DFT results

Q: What does rev-vdW-DF2 give for the reaction CCHC(C)O* + O* → CCC(C)O* + OH* on Mo(321) (remark: this method missed its lab check)?
A: The activation barrier with respect to the separately adsorbed reactants is 1.88 eV.

Q: What does optB88-vdW//rev-vdW-DF2 give for the CH₂CH(CH₂)O + O → CH₂CH(CH)O + OH reaction with all species adsorbed on Ir(111) (remark: the same calculation in rev-vdW-DF2 missed its lab check)?
A: The activation barrier with respect to the separately adsorbed reactants is 1.36 eV.

Q: What does optB88-vdW//rev-vdW-DF2 give for the NH₃ + O → NH₂ + OH reaction with all species adsorbed on Rh(211) (remark: the same calculation in rev-vdW-DF2 missed its lab check; a lower minimum lies just before the saddle)?
A: The activation barrier with respect to the separately adsorbed reactants is 0.73 eV.

Q: What does RPBE//rev-vdW-DF2 give for the reaction AlH3I* + Cu* → AlH2I* + CuH* on Cu(111) (remark: a bond is so stretched that an adsorbate may be little more than its pieces)?
A: The activation barrier with respect to the separately adsorbed reactants is 0.22 eV.